First-principles data

Formula  Symmetry  Case  Theory  Remark  Result
As2OSeS  P1  (010)-plane biaxial strain: -1.6%  LDA  doubtful: it relaxed to a cell whose proportions differ from the given one's by over 8%  mean in-plane normal stress in the tension-positive convention -0.555 GPa
CaRuCoSi2  I-4m2  -  MACE-MPA-0 (machine-learned potential)  -  bulk modulus 106 GPa
TiPd2  I4/mmm  uniaxial strain ∥ [100]: +3%  vdW-DF2  -  D(E) averaged from about 0.2 eV below to about 0.2 eV above EF 0.645 states/eV per atom; mean Fermi velocity ⟨vF⟩ 3.130 10⁵ m/s; σ_uniaxial (tensile > 0) -0.278 GPa
AuNi7  Fm-3m  -  PBEsol  -  bulk modulus 220 GPa
ordered Ta0.5Nb0.5As0.5P0.5  Pmm2  -  PBEsol  without LO-TO splitting  highest Γ-point phonon frequency 384 1/cm
Mo6PtCu  Pm-3  -  PBEsol  -  ρ 11.68 g/cc; average nearest-neighbour interatomic distance 2.502 Å; unit-cell parameter a 4.913 Å; avg. NN distance at the Cu site (12 neighbors) 2.739 Å
BeNa2SnS4  I-4  -  HSE06  -  calculated energy gap 3.45 eV
CaAlSnH  P3m1  -  r²SCAN+D3(BJ)  -  formation energy -0.46 eV per atom
YScSb2O8  I-4m2  -  r2SCAN  -  formation energy -2.35 eV per atom
ordered Mg0.25Hg0.5Zn0.25Te  P3m1  under +1.12% shear between [11-20] and [0001]  optB88-vdW  -  E(ε) − E(0) 0.111 meV per atom; stress in shear 0.104 GPa
In2SSe2  Imm2  -  r2SCAN  -  cell volume per atom 29.0 A^3/atom
ThNBr  P4/nmm  (001)-plane biaxial strain: -1%  HSE06  doubtful: it relaxed to a cell whose proportions differ from the given one's by over 8%  cell volume per atom 24.2 A^3/atom
ordered Sr0.5Ca0.5SnO3  Imm2  keeping the SrPbSn2O6 lattice  HSE06  -  average nearest-neighbour interatomic distance 2.152 Å; avg. NN distance at the Ca site (5 neighbors) 2.466 Å
CaPb4S5  I4/m  -  r²SCAN+rVV10+SOC  -  cell volume per atom 25.5 A^3/atom
MgZn2O3  I4/mmm  -  rigid-ion Morse (force field)  -  cell volume per atom 9.2 A^3/atom
anhydrous copper nitroprusside (FeCuC5N6O)  -  (001)-plane biaxial strain: +2.4%  WC  -  largest atomic spin magnetic moment 0.640 Bohr magnetons